First-principles data

DFT (r2SCAN) run on intermetallic Mn2CoGa (001) surface (space group Imm2, orthorhombic), outermost layer MnCo, subsurface Mn finished: electron work function = 4.36 eV
DFT (r2SCAN) run on SrGa2Si2O8 (space group P21/c), (102) surface, ending in GaO2 over Ga, from the bulk band edges finished: VBM depth below vacuum = 7.65 eV
hybrid DFT (HSE06) run on Mo0.95Mn0.05Te2 (space group P63/mmc, hexagonal), disordered solid solution finished: calculated bandgap = 0.72 eV
r²SCAN with HSE06 band edges run on lanthanum tungsten oxide (La2W2O9) (space group P-1, triclinic), Zr_La defect, 2i site at (0.34, 0.85, 0.74) (remark: further charges may be stable) finished: zero-phonon line energy E_ZPL for capture of a hole by the defect with charge 0 = 3.60 eV, relaxation energy E_rel (hole capture, initial charge 0) = 0.92 eV, average phonon energy ⟨ħω⟩ for hole trapping at a defect of charge 0 = 75 meV, lower-bound estimate of the Huang–Rhys parameter S for hole trapping in charge state 0 = 12.2, classical barrier height Eb for nonradiative h⁺ capture at q = 0 = 1.94 eV, vertical emission energy for radiative hole capture by the 0 state = 2.68 eV
PBE0 run on monoclinic HfO2, S_O–F_i complex (remark: S_O–F_i(+5) can rearrange into a lower defect; the host may rearrange around S_O–F_i(+5); S_O–F_i(+5) may not be converged; S_O–F_i can rearrange into a lower defect; the host may rearrange around S_O(+6); S_O(+6) may not be converged; F_i can rearrange into a lower defect) finished: binding energy Eb (S_O⁶⁺ + F_i⁻ ⇌ (S_O-F_i)⁵⁺, isolated defects minus complex) = 2.90 eV
r²SCAN+rVV10 run on CsOH·3H2O (100) surface (space group P21/c, monoclinic), outermost layer half a plane of H, subsurface half a plane of O, half a plane of H and 2 H finished: displacement of surface hydrogen atoms away from the middle of the slab = -0.04 Å
r²SCAN+rVV10 run on AsOF (010) surface (space group Cc, monoclinic), outermost layer AsF, subsurface O finished: E_surf = 0.15 J m-2
hybrid DFT (HSE06) run on ScAl3N4 (space group Cm), (11-1) surface, ending in ScAlN2 over Al2N2, from the bulk band edges finished: VBM depth below vacuum = 4.80 eV
r²SCAN+rVV10 with HSE06 band edges run on ThNI (space group P4/nmm), interstitial H, in the growth that favours it most finished: defect formation energy of the +1 charge state for EF at the valence band edge = -0.45 eV, defect formation energy of the 0 charge state for EF at the valence band edge = 2.70 eV, defect formation energy of the -1 charge state for EF at the valence band edge = 4.34 eV
hybrid DFT (HSE06) run on AgGa0.733Al0.267O2 (space group R-3m, rhombohedral), disordered solid solution finished: bandgap calculated with spin–orbit coupling (SOC) = 2.24 eV, calculated band gap bowing parameter = -0.08 eV
DFT (r2SCAN) run on rock-salt ScSe (space group Fm-3m), (110) surface, ending in ScSe over ScSe finished: displacement of surface scandium atoms away from the middle of the slab = -0.30 Å, displacement of surface selenium atoms away from the middle of the slab = 0.14 Å
DFT (r2SCAN) run on In2O3 (space group Ia-3), Mn migration by the interstitial mechanism, bixbyite, charge +2, unpaired electrons: 5 finished: Em (3D) = 0.74 eV
r²SCAN+U run on FeP3O11 (space group C2/c) finished: minimum O–O interatomic distance = 1.45 Å, P–O nearest-neighbor distance = 1.48 Å, Fe–O nearest-neighbor distance = 1.99 Å
DFT (r2SCAN) run on A15 Mo3Si (space group Pm-3n, cubic), Vac_Si⁰ defect, under silicon-rich conditions finished: defect formation energy (no ionic relaxation) = 3.73 eV, change in net magnetic moment = 0.0 Bohr magnetons
r²SCAN+rVV10 run on barium bismuth fluoride (BaBi2F12) (space group P1, triclinic) finished: Bi–F nearest-neighbor distance = 1.96 Å, Ba–F nearest-neighbor distance = 2.61 Å
DFT (r2SCAN) run on tetragonal PbTeO3 (110) surface, outermost layer half a plane of Pb2Te2, subsurface O, from the bulk band edges finished: EA = 2.19 eV